trigonal Rb$_{3}$Pb$_{2}$NiF$_{9}$ (P$\bar{3}$m1, No. 164) was studied in r2SCAN+U, where its energy above hull equals 42 meV/atom, its density equals 5.37 g/cm³ and its formation energy with spin-orbit coupling equals -2.609 eV/atom.
triclinic Co$_{2}$FeV$_{3}$(PO$_{4}$)$_{6}$ (P1, No. 1) was studied in r2SCAN+U, where its electron density of states mass equals 11 m_e, its effective density of conduction states at 300 K equals 9e+20 per cm³, its distance to the next conduction band of its spin equals 0.01 eV, its distance to the conduction bottom of the other spin equals 0.93 eV, its hole mass equals 13 m_e and its hole density of states mass equals 7.1 m_e.